When TiTaPd2 (P4/mmm, no. 123) is calculated with r2SCAN, the fractional change in magnetic moment per fractional change in volume is 1.11 and the K is 192 GPa. We ran r2SCAN+rVV10 shifted to the HSE06 gap on Cs2Rb3InCl6 (C2/m, no. 12) and found that its n(0) is 1.66, its clamped-ion dielectric permittivity ε(∞) is 2.76, its refractive index n (λ = 589 nm) is 1.70, its Δn (long-wavelength limit) is 0.004, its birefringence value (Δn) at λ = 589 nm is 0.004 and its V-number is 27. When Ti2AsTe6 (C2/m, no. 12) is calculated with r2SCAN+rVV10, the absorption cross section per particle volume (C_abs/V) for a small sphere immersed in water, 400 to 700 nm is 11 μm²/μm³ and the absorption cross section per particle volume (C_abs/V) for a small sphere immersed in water, 700 to 1350 nm is 7.0 μm²/μm³. When NiRhAl2 (P4/mmm, no. 123) is calculated with r2SCAN, the Drude plasma frequency is 5.34 eV, the Fermi-surface rms average of v_F is 5.97 ×10⁵ m/s, the ρ_0λ product is 11.1 ×10⁻¹⁶ Ω m², the ħω_p,min is 5.02 eV, the maximum Drude plasma frequency is 5.50 eV and the resistivity–mean free path product along the best axis is 10.2 ×10⁻¹⁶ Ω m². When La2MgO4 (I4/mmm, no. 139) is calculated with r2SCAN, the first-order pressure coefficient of the electronic gap is -9.7 meV/GPa, the calculated bandgap volume deformation potential α_V is 1.43 eV, the calculated rate of change of the minimum vertical gap with the natural logarithm of volume is 1.43 eV and the K is 148 GPa. We ran r2SCAN on MgNbZnIn (Pmmm, no. 47) and found that its Nb 4d PDOS per atom integrated over occupied states is 5.0, its mean energy of the filled niobium 4d states measured from the Fermi level is -1.80 eV, its Zn 3d PDOS per atom integrated over occupied states is 10, its mean energy of the filled zinc 3d states measured from the Fermi level is -7.45 eV, its In 5s PDOS per atom integrated over occupied states is 1.3 and its mean energy of the filled indium 5s states measured from the Fermi level is -6.50 eV. We ran r2SCAN on Nd2O2S (P-3m1) and found that its energy spacing of the two uppermost valence bands is 0.00 eV. When thortveitite-type Sc2Ge2O7 (C2/m) is calculated with r2SCAN, the conduction-band effective mass is 2.60 m_0. When La4CBi2 (I4/mmm, no. 139) is calculated with r2SCAN+rVV10, the unscreened plasma energy of the conduction electrons is 2.85 eV, the minimum unscreened ħω_p over polarizations is 2.63 eV, the ħω of the lowest plasmon is 11.07 eV, the absorptance averaged over the solar spectrum in the opaque limit is 59 %, the fraction of daylight transmitted by a 10-nm-thick film is 36 % and the hyperbolic spectral bandwidth Δ(ħω) is 0.00 eV. We ran HSE06 on RbHgPdF6 (C2) and found that its calculated smallest direct band-gap energy E_g,dir is 3.15 eV. We ran r2SCAN+U on Sr2MnZrO6 (Fm-3m, no. 225) and found that its highest NQR transition frequency for O is 1.02 MHz. We ran r2SCAN+rVV10 on C12H20N6O8S2Zn (C2/m, no. 12) and found that its minimum O–H interatomic distance is 0.98 angstrom, its minimum C–H interatomic distance is 1.08 angstrom, its minimum C–N interatomic distance is 1.18 angstrom, its minimum O–N interatomic distance is 1.29 angstrom, its minimum C–S interatomic distance is 1.62 angstrom and its minimum Zn–N interatomic distance is 2.07 angstrom. When the 193Ir nuclear gamma resonance (NGR) spectrum of ZrIrPdIn (F-43m, no. 216) is calculated with r2SCAN, the δ(Ir) relative to metallic Ir is 0.72 mm/s and the Ir quadrupole splitting is 0.00 mm/s. We ran r2SCAN on La3CrN5 (I4/mcm, no. 140) and found that its average atomic basin volume of lanthanum from Bader analysis is 18.4 Å^3, its average atomic basin volume of chromium from Bader analysis is 7.4 Å^3 and its average atomic basin volume of nitrogen from Bader analysis is 14.1 Å^3. When Na3HO (P21/m) is calculated with r2SCAN shifted to the HSE06 gap, the b-axis refractive index at 589 nm is 1.65, the n at 589 nm along the indicatrix axis 33° from the crystallographic c axis is 1.70 and the refractive index at 589 nm for light polarized at 37° to a is 1.71. We ran r2SCAN on Ta5In (Cmmm, no. 65) and found that its shear modulus is 66.0 GPa, its E-modulus is 177 GPa, its Poisson ratio (ν) is 0.34, its crystal density is 15.3 g/cm3, its K is 180 GPa and its elastic anisotropy index Aᵁ is 1.2.